First-principles data

r²SCAN predicts that WVNb in P4/nmm has a DOS within ~0.2 eV of EF of 1.075 states/eV per atom, an orientationally averaged unscreened plasma frequency of 6.334 eV, an intraband plasma frequency ωp (E ∥ ab) of 7.115 eV, an intraband plasma energy for polarisation parallel to the c axis of 4.369 eV, a direction-averaged resistivity scaling figure of merit (ρ0λ) of 6.367 10⁻¹⁶ Ω m² and a ρ0λ within the basal plane of 5.087 10⁻¹⁶ Ω m².